First-principles data

At the PBEsol+D3(BJ) level, SbGa2NAs2 [Imm2] shows a density of states within about 0.2 eV of the Fermi energy of 0.307 states/eV per atom. At the DFT (LDA) level, ZnPd3 [P63/mmc] (on the lattice of MnPd3) shows a density of states within about 0.2 eV of the Fermi energy of 1.115 states/eV per atom. At the DFT (LDA) level, TiTaSi [P-62m] shows a density of states within about 0.2 eV of the Fermi energy of 0.827 states/eV per atom. According to DFT (LDA), hexagonal ZrO [P-62m] (at 10 GPa) has a density of states within about 0.2 eV of the Fermi energy of 0.048 states/eV per atom.